Computed values

According to r2SCAN+rVV10, the reaction Si-O + HCl → Si-Cl + H-O of one molecule with one Si-O bond in low-k organosilicate glass (SiCOH) with a 2:3 CH3:Si ratio (Si27C18O45H54 supercell) (at one 1.63 Å bond picked for a low transition state, with the attacked Si bonded to 3 O and 1 C, and the leaving O to 2 Si at an angle of 140° to the bond, before the molecule comes) (remark: the glass is a bond-switching model) has a Bader charge of the attacked Si of 3.15 e and a Bader charge of the leaving O of -1.65 e.
At the scalar-relativistic r2SCAN level, an isolated neutral F–K atom pair (lowest electronic state found, spin-unrestricted) shows a net number of unpaired spins (0.45 Å apart) of 2, a net number of unpaired spins (0.5 Å apart) of 2, a net number of unpaired spins (0.6 Å apart) of 0.00, a net number of unpaired spins (0.7 Å apart) of 0.00, a net number of unpaired spins (0.8 Å apart) of 0.00 and a net number of unpaired spins (0.9 Å apart) of 0.00.
According to ωB97M-V//ωB97X-D3(BJ), the gas-phase dissociative electron attachment e⁻ + Zr(NEtMe)2 → Zr(NEtMe) + NEtMe⁻ (remark: not checked against measurements; a ground state's spin is unsure; spin-contaminated) has a thermochemical threshold energy at 0 K of 3.21 eV.
According to HSE06 on r2SCAN+rVV10 geometries, layered hexagonal (held flat) GaN with Zn on 8.33% of the cation sites and Hf on 8.33% of the cation sites (stress-free, one quasi-random Ga40Zn4Hf4N48 cell) (remark: not checked against measurements) has a highest filled level relative to the wurtzite phase's (aligned at the anions) of 0.36 eV and a lowest empty level relative to the wurtzite phase's (aligned at the anions) of -0.03 eV.
At the DFT (PBEsol) level, polar o-Hf0.5Zr0.5O2 with 12.5% of the cations replaced by Ce ((111) film at +2% biaxial strain, one quasi-random Hf14Zr14Ce4O64 cell, single domain, axis 1 the long one and 3 along the polarization as counted from fluorite) (remark: not checked against measurements) shows a piezoelectric constant d33,f of a clamped film (along its normal) of -0.99 pm/V.
According to harmonic transition-state theory on optB88-vdW//rev-vdW-DF2, breakdown of CF3C(O)2CHC(CF3)O already adsorbed on rhodium (211) into CHC(CF3)O* and CF3C(O)O* (remark: the same calculation in rev-vdW-DF2 missed its lab check on barriers) has a log10 of the forward rate constant in s⁻¹ (200 °C) of 9.3, a log10 of the forward rate constant in s⁻¹ (300 °C) of 10.0, a log10 of the forward rate constant in s⁻¹ (400 °C) of 10.6 and a log10 of the backward rate constant in s⁻¹ (300 °C, per site at unit coverages) of -1.2.
At the r2SCAN+rVV10 level, SrTiO3 (perovskite, 4 f.u.) with H interstitial (×2) and Sr vacancy (×1) defects (lowest arrangement found, stress-free, space group Cm) (remark: not checked against measurements) shows a share of O in the valence band edge of 0.98, a share of Ti in the conduction band edge of 0.93 and a share of O in the conduction band edge of 0.06.
According to optB88-vdW//r2SCAN+rVV10, a full inhibitor layer of butylphosphonic acid (bound by BuPO3H2 → PC4H10O3* + H*) on wz-CoO(0001) with 5.7 bridging OH nm⁻², as a model of the native oxide on cobalt (1.40 nm² cell, 2.8 molecules per nm²) (remark: r2SCAN+rVV10 missed its lab check on layers' densities and losses; some protons have moved; the layer with a gap isn't in its best packing; this method nearly closes the oxide's gap) has a reaction energy of putting back the most weakly held molecule of -2.65 eV.
According to optB88-vdW//rev-vdW-DF2, an adlayer of dmap on Ni/Si-terminated NiSi(010) (axes b < a < c) (1.16 nm² cell, dmap: 1-dimethylamino-2-propoxide) (remark: not checked against measurements) has a mean formation energy per adsorbate (0.9 per nm², against CH4(g), H2O(g), NH3(g) and H2(g)) of 2.19 eV, a mean formation energy per adsorbate (1.7 per nm², against CH4(g), H2O(g), NH3(g) and H2(g)) of 2.33 eV, a mean formation energy per adsorbate (2.6 per nm², against CH4(g), H2O(g), NH3(g) and H2(g)) of 2.52 eV, a mean formation energy per adsorbate (3.5 per nm², against CH4(g), H2O(g), NH3(g) and H2(g)) of 2.79 eV and a mean formation energy per adsorbate (4.3 per nm², against CH4(g), H2O(g), NH3(g) and H2(g)) of 3.21 eV.
At the hybrid DFT (HSE06) level, monoclinic Hf0.5Zr0.5O2 (P21/c) alloyed with C at 3.12% of the metal sites (stress-free, one quasi-random Zr16Hf15CO64 cell) (remark: not checked against measurements) shows a mean optical permittivity of 4.32.
According to r2SCAN+rVV10, Sc in place of Al paired with Sc in place of Al at the 180° domain wall on (11-20) in wurtzite AlN (the armchair inversion boundary, charge 0, defect at (0.333, 0.667, 0) and (-0.333, 0.333, -0.5) of the non-polar parent's cell, one defect per 107 Å² of wall) has a shortest bond of Sc (at its best place at the wall) of 2.02 Å, a Bader charge of Sc (at its best place at the wall) of 1.88 e, a shortest bond of Sc (in its preferred domain) of 2.03 Å and a Bader charge of Sc (in its preferred domain) of 1.88 e.
According to PBE0-D3(BJ), the gas-phase reaction GaEt3 + H2O → GaEt2(OH) + C2H6 has a magnitude of the transition state's imaginary frequency of 1330 cm-1, a O-H distance in the transition state (breaking bond) of 1.222 Å, a Ga-C distance in the transition state (breaking bond) of 2.226 Å, a C-H distance in the transition state (forming bond) of 1.439 Å and a Ga-O distance in the transition state (forming bond) of 2.024 Å.
At the transition-state theory on CCSD(T)//PBE0-D3(BJ) with Lindemann falloff level, the gas-phase reaction Al(CH2CHCH2)(N(CH3)2)2 → Al(CH2CHCH)(N(CH3)2) + HN(CH3)2 (remark: the same calculation in ωB97M-V missed its lab check on main-group rates; the saddle lies below the separated products) shows a log10 of the rate constant in s⁻¹ (300 °C, in 100 Pa of N2) of -1.9.
At the DFT (r2SCAN) level, a Ga atom (bonded to 4 O; 3.17 Å from the defect) at an O vacancy holding two H (charge +2; as one H on metal and a hydroxyl; the missing O was bonded to 2 In, 1 Ga and 1 Zn; nearest metals Zn at 2.0 Å, Ga at 2.1 Å, In at 2.5 Å, In at 2.9 Å and Ga at 3.2 Å) in amorphous mixed oxide of indium, gallium and zinc in the atomic proportions 1:2:1 (remark: not checked against measurements; a learned potential made the glass; without the cell's charged background, about 0.2 eV higher per unit of positive charge; with the core hole its sign may differ) shows an initial-state Ga 1s binding-energy shift (relative to its element's mean in the defect-free film) of 0.20 eV and an initial-state Ga 1s binding-energy shift (relative to the same atom without the defect) of 0.18 eV.
According to DFT (PBEsol), D022 Al3Ti (I4/mmm) (D022 structure) (remark: not checked against measurements) has a ballistic conductance per area (across the (001) plane) of 0.499 ×10¹⁵ S/m², a ballistic conductance per area (across the (100) plane) of 0.550 ×10¹⁵ S/m², a ballistic conductance per area (across the (110) plane) of 0.491 ×10¹⁵ S/m², a ballistic conductance per area (across the (101) plane) of 0.545 ×10¹⁵ S/m², a ballistic conductance per area (across the (111) plane) of 0.502 ×10¹⁵ S/m² and a ballistic conductance per area (mean over all planes) of 0.523 ×10¹⁵ S/m².
According to HSE06-D3(BJ)//r2SCAN+rVV10 with a CCSD(T) cluster correction, the reaction H2Se(g) → SeH* + H* (dissociative adsorption) at the two atoms of one dimer (bare Si and bare Si) on otherwise H-terminated Si(001)-(2×1) (2.36 nm² cell) (remark: not checked against measurements) has an adsorption energy before reaction (negative if bound) of -0.74 eV and a reaction energy (from the separated reactants to the product) of -2.88 eV.